rhombohedral SbSe2 (R-3m) was studied in r2SCAN+rVV10, where its relaxation strain of the exfoliated layer equals -0.2 %, its center-to-center distance between adjacent layers in the bulk equals 6.26 Å and its shortest interlayer contact equals 3.67 Å.
A Mg dopant on an In site (Mg(In)) in monoclinic SrCuInS3 (P2_1/m) (in the growth that favours it most) was studied in r2SCAN with HSE06 band edges (remark: further charges may be stable), where its formation energy in the -1 charge state with the Fermi level at the valence band maximum equals 0.50 eV.
S on the Tl site (S(Tl)) in orthorhombic TlTaS3 (Pnma) was studied in r2SCAN with HSE06 band edges (remark: further charges may be stable), where its no. of unpaired e⁻ (charge +3) equals 0.00, its no. of unpaired e⁻ (charge +2) equals 1 and its no. of unpaired e⁻ (charge +1) equals 0.00.
Nb vacancy in Ag3NbSe2S2 (Cmm2) was studied in r2SCAN+rVV10 with HSE06 band edges, where its ZPL energy for electron capture by the 0 charge state equals 1.30 eV, its reorganization energy for electron capture by the q = 0 defect equals 0.07 eV, its peak emission energy Eem for electron capture at charge 0 (if radiative) equals 1.23 eV and its emission linewidth at 300 K for electron capture by the 0 charge state equals 0.14 eV.